{"compound": "Zr4Ag", "space_group": "I4/mmm", "method": "PBEsol+SOC", "DOS within ~0.2 eV of EF [states/eV per atom]": 0.935}
{"compound": "Pt4Ni6LiAu", "space_group": "I4/mmm", "method": "r2SCAN meta-GGA", "remark": "doubtful", "C44 [GPa]": 112.6, "Hill-averaged Poisson ratio": 0.303, "longitudinal sound speed in the polycrystalline material [km s⁻¹]": 4.571, "aggregate shear-wave velocity VS [km s⁻¹]": 2.429, "Debye temperature (elastic) [K]": 343.8}
{"compound": "Cu6SnWSeS7", "space_group": "R3m", "method": "r²SCAN+SOC", "Cu6SnWSe8–Cu6SnWS8 mixing energy (F-43m endmembers as reference) [meV/atom]": 0.680}
{"compound": "RuCuAl2", "space_group": "Cm", "method": "SevenNet-0 (machine-learned potential)", "remark": "doubtful: it relaxed to a cell whose proportions differ from the given one's by over 8%", "Hill shear modulus [GPa]": 37.67, "VRH Young's modulus [GPa]": 104.2, "Hill-averaged Poisson ratio": 0.383, "longitudinal sound speed in the polycrystalline material [km s⁻¹]": 5.449, "aggregate shear-wave velocity VS [km s⁻¹]": 2.374, "Debye temperature (elastic) [K]": 334.6}
{"compound": "Li2MgGeSe2S2", "space_group": "C2", "method": "r2SCAN meta-GGA", "avg. distance from S to its 4 NNs [Å]": 2.410, "avg. distance from Se to its 4 NNs [Å]": 2.504}
{"compound": "In2CuGa3O6", "space_group": "C2/m", "method": "HSE06 hybrid DFT", "DOS within ~0.4 eV of EF [states/eV per atom]": 0.161, "CuGaO2–InGaO2 mixing energy (R-3m endmembers as reference) [meV/atom]": 112.6}
{"compound": "KAuC2", "space_group": "P4/mmm", "method": "DFT (PBEsol)", "E_form [eV per atom]": 0.27}
{"compound": "In2Al2N3Sb", "space_group": "Pm", "system": "ε_biax = +3% in the (100) plane", "method": "PET-OMat-S (machine-learned potential)", "volume per atom [Å³/atom]": 17.7}
{"compound": "GaAlN2", "space_group": "R-3m", "system": "+2.4% uniaxial strain along [11-20]", "method": "r2SCAN meta-GGA", "lowest Γ-point phonon frequency excluding acoustic modes (imaginary reported as negative) [cm-1]": 176.0, "lattice thermal conductivity (κxx + κyy + κzz)/3 at 300 K [W/m-K]": 16.02, "κL along the c axis at 300 K [W/m-K]": 16.50, "directionally averaged lattice thermal conductivity at 300 K without isotope scattering [W/m-K]": 16.13}
{"compound": "CdZn3Se3Te", "space_group": "Pmm2", "system": "uniaxial strain ε = +1.2% along [010]", "method": "Stillinger-Weber (force field)", "strain energy Es [meV/atom]": 1.002, "axial stress under uniaxial loading (tensile positive) [GPa]": 1.044}
{"compound": "SrNi3", "space_group": "R-3m", "method": "DFT (PBEsol)", "volume per atom [Å³/atom]": 17.6}
{"compound": "Pb2SnF8", "space_group": "C2/m", "method": "HSE06 hybrid DFT", "E_form [eV per atom]": -2.53}
{"compound": "CrB-type YCo", "method": "MACE-MPA-0 (machine-learned potential)", "remark": "without LO-TO splitting", "ω_max(Γ) [cm-1]": 238}
{"compound": "BiCuSeO", "space_group": "P4/nmm", "system": "at 6 GPa", "method": "HSE06 hybrid DFT", "computed lowest direct bandgap [eV]": 1.742}
{"compound": "NaBaAlH6", "space_group": "F-43m", "method": "PET-OMAD-S+D3(BJ) (machine-learned potential)", "E_form [eV per atom]": -0.38}
{"compound": "Ba8SiGe3O16", "space_group": "Pm", "method": "SevenNet-0 (machine-learned potential)", "E_form [eV per atom]": -2.64}